Computed values

[transition-state theory on HSE06-D3(BJ)//r2SCAN+rVV10 with a ωB97M-V cluster correction] OH-terminated SiO2(101) (α-cristobalite, single silanols, 4.9 OH nm⁻²), etch step (*CH2)SiF3 + H2O(g) → *CH3 + SiF3(OH)(g) (H2O breaking the last Si-C back bond), computational cell spanning 1.63 nm² in the surface plane (remark: r2SCAN+rVV10 missed its lab check on barriers): common logarithm of the rate in s⁻¹ per empty site for crossing the barrier from the gas at 1 Torr and 25 °C = -24.5, common logarithm of the rate in s⁻¹ per empty site for crossing the barrier from the gas at 1 Torr and 250 °C = -13.4, common logarithm of the rate in s⁻¹ per empty site for crossing the barrier from the gas at 1 Torr and 600 °C = -7.4, base-10 logarithm of the first-order rate constant in s⁻¹ for reaction of the adsorbed reactant at 25 °C = -23.1, base-10 logarithm of the first-order rate constant in s⁻¹ for reaction of the adsorbed reactant at 250 °C = -8.4, base-10 logarithm of the first-order rate constant in s⁻¹ for reaction of the adsorbed reactant at 600 °C = -0.7
[PBEsol] H-saturated Si0.5Ge0.5(100)-(2×1) with one H per dimerized surface atom, band of the antisymmetric C-H stretch of CH3 bonded to C (6 modes per cell) at the reacting site after the step Si-H* + Hf(NEtMe)4 → Si-Hf(NEtMe)3* + HNEtMe, cell covering 1.2 square nanometres (remark: not checked against measurements; one random arrangement of the alloy; the product may have lower forms): IR intensity per cell from the dynamic dipole normal to the surface = 24 km/mol
[HSE06 on r2SCAN geometries] amorphous In-Ga-Zn oxide (In:Ga:Zn = 2:1:2), O atom (bonded to 2 In and 1 Ga; 2.62 Å from the defect) at interstitial H (charge -1; as H on metal; nearest metals In at 1.8 Å, In at 2.2 Å, Ga at 2.7 Å, Zn at 2.8 Å and Ga at 2.9 Å) (remark: such values missed their lab check; a learned potential made the glass; usually not the lowest form at this charge): NQCC C_Q for ¹⁷O = 5.15 MHz
[HSE06] monoclinic HfO2, vanadium substitutional on hafnium, charge -1, spin 1, about C1 symmetry, nucleus: V with 7 O at 2.02 to 2.30 Å, part of the defect and with the most spin (remark: transition-metal guests' couplings missed their lab check; the orbital term is left out, and may be large): A_iso(⁵¹V) = -141 MHz, ⁵¹V anisotropic hyperfine coupling constant b (A_∥ = A_iso + 2b) = 22.3 MHz
[r2SCAN] S at the asymmetric 104° grain boundary (2 -3 5)/(-1 0 -1) in MnP-type NiSi, lowest arrangement found, 3.16 solute atoms per nm² (remark: not checked against measurements; the solute changed the boundary's structure; counted from an added atom in the bulk, though it's lower there on a host's site; a lower structure may exist): segregation energy from an interstitial site in bulk NiSi (negative if bound) (mean per solute atom) = -3.33 eV
[r2SCAN] Ge diffusion in the Ru bulk (remark: this method missed its lab check): migration energy of the Ge–vacancy pair on Ru sites = 2.06 eV
[r2SCAN] tetragonal P42/nmc ZrO2 with Sc substituting 12.5% of the cation sites and charge-compensating vacancies on 3.12% of the O sites, in-plane cell vectors of the polar phase's (111) plane scaled by +2% biaxial strain, own orientation of lowest energy, one special quasi-random Zr28Sc4O62 cell (remark: not checked against measurements; the tetragonal cell is distorted, and is tetragonal only on average): ε_∞ (mean) = 4.91
[DD-PBE0 on HSE06 geometries] monoclinic Ga2O3, interstitial hydrogen atom paired with a titanium substitutional on gallium, charge +1, spin 1/2, on the Ga site with 6 O at a mean 2.00 Å, about C1 symmetry, nucleus: Ga with 6 O at 1.92 to 2.13 Å, 3.19 Å from the atom with the most spin (remark: the isotropic part lacks core polarization): isotropic hf interaction constant a of ⁶⁹Ga = 48.6 MHz, Ga-69 dipolar hyperfine constant A_dip (A∥ = A_iso + 2A_dip) = 0.85 MHz
[r2SCAN] VSi2 in P6222, #180, C40 structure, uniaxial tension along [2-1-10], all other stress components relaxed (remark: run without spin, though a magnetic state lies lower at the highest stress): bond length d of the most stretched Si–Si pair at a tensile strain of 12.5% = 2.956 Å, bond length d of the most stretched Si–Si pair at a tensile strain of 15% = 3.027 Å, bond length d of the most stretched Si–Si pair at a tensile strain of 17.5% = 3.102 Å, bond length d of the most stretched Si–Si pair at a tensile strain of 20% = 3.177 Å, bond length d of the most stretched Si–Si pair at a tensile strain of 22.5% = 3.264 Å
[HSE06] diamond cubic Si in Fd-3m, Sn on Si's site next to interstitial Co, charge +1, spin 1, about C2v symmetry, nucleus: Si with 4 Si at 2.35 to 2.39 Å and 1 Co at 2.76 Å, 2.76 Å from the atom with the most spin, mean of 4 alike: integrated spin magnetization in the atom's Voronoi volume = -0.006 electrons, l = 0 projected spin population in the atom's PAW sphere = 0.002 electrons, p-projected spin magnetization within the atom's PAW sphere = -0.005 electrons, d-projected spin magnetization within the atom's PAW sphere = 0.002 electrons
[HSE06] Si0.75Ge0.25(001)/SiO2 heterostructure with the Si0.75Ge0.25 epitaxially strained to Si, O atom (bonded to 2 Si at 1.61 to 1.68 Å with an angle of 134°; 3.3 Å from the defect's centre; 0.8 Å into the amorphous SiO2 from the interface) at a Si dangling bond (backed by three Si) (charge -1; 0.5 Å into the Si0.75Ge0.25 from the interface) in a stack (remark: one small model of the interface; the alloy is an ordered stand-in): ground-state IAO charge of O = -0.90 e
[rev-vdW-DF2] Rh(Me-amd) adsorbed on Si-terminated MnP-type RhSi(011) (axes b < a < c) precovered with 15.2 Si per nm², 1.58 nm² cell, Me-amd: N,N'-dimethylacetamidinate: net QTAIM charge on the adsorbate = -1.54 e, ΔΦ (after minus before adsorption) = -0.87 eV, largest harmonic frequency of the adsorbed species = 3081 1/cm
[r2SCAN+rVV10] amorphous MgSiO3, reaction Si-O + H2 → Si-H + H-O of one molecule with one Si-O bond, mean over 3 typical bonds (remark: this method missed its lab check on reaction energies; a learned potential made the glass; the search is unsure in glasses with a metal): reaction energy ΔE referenced to the isolated molecule and the bare glass, negative if favorable = 1.73 eV
[RPBE ΔSCF on r2SCAN+rVV10 geometries] pristine copper (110) substrate, Cl atom (in ClH2Si; bonded to Si) of the adsorbed product of the step SiH2Cl2 → SiH2Cl* + Cl*, surface coverage 0.93 nm⁻² (remark: its lab check passed, but had no case like this; the product may have lower forms): Cl 2p3/2 core-level binding energy relative to E_F (calibrated against one experimental peak) = 198.99 eV
[r2SCAN+rVV10] hydroxylated hexagonal La2O3(0001), with 10.0 OH per nm², band of the bend of OH bonded to Hf and two La (the 3rd highest in wavenumber of 4 such; one mode per cell) at the reacting site before the step O-HfCl3* + H2O → O-HfCl2(OH)* + HCl (earlier: HfCl4 binds at O-H and loses Cl as HCl), 1.2 nm² cell (remark: such values missed their lab check in r2SCAN+rVV10; one of several forms of this termination; less sure, as it couples to atoms that were held): ν̃_harm = 724 1/cm, harmonic wavenumber after deuteration (H → D) = 531 1/cm
[PBEsol] In_3 cluster on uncovered β-Mo2N(001), lowest-energy 2D structure, lying flat: shortest intracluster In–In distance = 3.19 Å, distance to the nearest surface N atom = 2.34 Å, Bader net charge on the supported cluster (positive = electron-deficient) = 0.05 e, cluster net spin magnetic moment from Hirshfeld analysis = 0.0 μB, cluster/support interaction energy with the isolated cluster kept at its adsorbed geometry (positive for attraction) = 6.70 eV